Calculated properties

At the HSE06 level, the H_{i}-O_{i} associate in baddeleyite-type HfO2 (remark: shallow levels aren't counted) shows a highest thermodynamically stable charge state of 3 e and a minimum stable defect charge q of -3 e.
At the HSE06 level, the Ca_{Zr}-N_{O} associate in monoclinic ZrO2 (remark: Ca_Zr–N_O(+5) may not be converged; shallow levels aren't counted) shows a highest thermodynamically stable charge state of 5 e.
At the HSE06 level, the Hf_{Al}-Hf_{Al} associate in rhombohedral LaAlO3 [R-3c, rhombohedral] (remark: shallow levels aren't counted) shows a highest thermodynamically stable charge state of 2 e.